Simulation summary

Crystal	Case	Functional	Remark	Quadrupole coupling C_Q of ⁶⁷Zn [MHz]
amorphous InGaZnO4 with a low mass density of 5.53 g cm⁻³	Zn atom (bonded to 4 O; 3.76 Å from the defect) at interstitial H (charge -1; as H on metal; nearest metals In at 1.9 Å, In at 2.0 Å, In at 3.6 Å, In at 3.7 Å and In at 3.7 Å)	HSE06 on r2SCAN geometries	such values missed their lab check; a learned potential made the glass; usually not the lowest form at this charge	28.9